* orthorhombic Al1 B5 P6 (space group Amm2, #38): TPSS calculated band gap 0.00 eV
* trigonal Ga1 N3 Sc1 Y1 (space group P3m1, #156): GW (G₀W₀@PBEsol) calculated band gap 1.66 eV
* tetragonal ordered AlAs$_{0.25}$Sb$_{0.75}$ (space group I$\bar{4}$2m, #121), (001) in-plane biaxial strain of -2.4%: PBE0@PBE calculated band gap 2.11 eV
* zinc-blende ZnS (space group F$\bar{4}$3m, #216), (111)-plane biaxial strain: +1%, cell clamped out of plane: r2SCAN calculated band gap 2.59 eV [measured: unstrained ZnS (β, F-43m): band gap 3.6 eV (0 K)]